According to Stillinger-Weber (force field), CdHgSe₄Zn₂ (space group P3m1, #156) (under an applied pressure of 4 GPa) has a volume of 23.7 Å³/atom.
At the hybrid DFT (HSE06) level, Cs₃H₄KPt₂ (space group P4̄m2, #115) shows a computed band gap of 2.46 eV.